First-principles data

DFT-HSE06 run on BaHfS3 (R-3c), (10-10) surface, 4.1 Å film finished: surface energy per unit area = 0.38 J m-2
DFT (LDA) run on ScInSe2 (R-3m), (11-20) surface, 5.8 Å film (remark: doubtful: it includes the strain energy of another functional's geometry) finished: surface energy per unit area = 0.83 J m-2
DFT (LDA) run on MgS (P6₃mc, hexagonal), (101̄0)-oriented surface, t_film = 3.5 Å (remark: doubtful: it includes the strain energy of another functional's geometry) finished: surface energy per unit area = 0.92 J m-2
r2SCAN+rVV10 run on CdPb₄S₅ (I4/m, tetragonal), (001)-oriented surface, t_film = 5.9 Å finished: surface energy per unit area = 0.29 J m-2
EAM (force field) run on Cu₆Pd₅Fe (Immm, orthorhombic), (001)-oriented surface, t_film = 17.2 Å finished: surface energy per unit area = 1.62 J m-2
MACE-MPA-0 (machine-learned potential) run on IrTiO₄ (Pmn2₁, orthorhombic), (100)-oriented surface, t_film = 9.2 Å finished: surface energy per unit area = 1.49 J m-2
DFT-HSE06 run on Ru₂HfSi₂ (I4/mmm, tetragonal), (100)-oriented surface, t_film = 8.1 Å (remark: doubtful: it includes the strain energy of another functional's geometry) finished: surface energy per unit area = 2.66 J m-2
DFT-HSE06 run on MgCN₂ (R3̄m, rhombohedral), (112̄0)-oriented surface, t_film = 6.5 Å finished: surface energy per unit area = 0.64 J m-2
DFT-PBEsol run on HfScN₂ (P4/mmm, tetragonal), (110)-oriented surface, t_film = 9.0 Å finished: surface energy per unit area = 1.58 J m-2
EAM (force field) run on Cu₂NiPd (R3̄m, rhombohedral), (112̄0)-oriented surface, t_film = 7.8 Å finished: surface energy per unit area = 1.73 J m-2
DFT-HSE06 run on CrNa₂F₄ (P2₁/c, monoclinic), (010)-oriented surface, t_film = 18.7 Å finished: surface energy per unit area = 0.37 J m-2
MACE-MPA-0 (machine-learned potential) run on Cu₃Pt (P6₃/mmc, hexagonal), (0001)-oriented surface, t_film = 10.6 Å finished: surface energy per unit area = 1.27 J m-2